We ran an independent-particle absorption spectrum (PBEsol, shifted to HSE06's gap) on Cs2VOF5 (space group I4mm, tetragonal) (gap: HSE06, wavelength: 589, thickness: 500) and found that its Abbe number is 37.4.
When CaSiB (space group P63/mmc, hexagonal) is calculated with r²SCAN, the volume is 15.9 Å³/atom.